DFT results

## COOH(ads) → COH(ads) + O(ads) on the Mo(111) surface
r²SCAN+rVV10//rev-vdW-DF2 results
remark: the same calculation in rev-vdW-DF2 missed its lab check
forward barrier E_a,fwd, referenced to the adsorbed reactant: 0.99 eV

## ring-opening reaction of cyclo[C(CH₃)(O)CHCHCHCH]* to adsorbed CH₃C(O)CHCHCHCH over Ru(0001)
optB88-vdW//rev-vdW-DF2 results
remark: the same calculation in rev-vdW-DF2 missed its lab check
forward barrier E_a,fwd, referenced to the adsorbed reactant: 0.67 eV